junction between Ge and SiGe (Ge content 81.25%), coherently strained to (001)-oriented Si0.3125Ge0.6875; HSE06 + spin-orbit coupling; Ec(Si0.1875Ge0.8125) - Ec(Ge): 0.00885 eV; Ev(Ge) - Ev(Si0.1875Ge0.8125): 0.194 eV; calculated energy gap of Ge: 0.699 eV; calculated energy gap of Si0.1875Ge0.8125: 0.903 eV
LiN4ReSr2 (space group No. 11); DD-r2SCANH with spin-orbit coupling; calculated bandgap: 3.49 eV
P63/mmc Ti3SiC2(0001) on Fm-3m Cu(111), fit 2; r2SCAN+rVV10; work of separation (WoS): 4.18 J/m^2; minimum distance across the interface d_min: 2.45 Å; contact potential: -0.0872 eV
Fdd2 Au2O3(010) on F-43m BP(110); r2SCAN+rVV10; work of separation (WoS): 3.35 J/m^2; minimum distance across the interface d_min: 1.35 Å; interface dipole barrier: 0.480 eV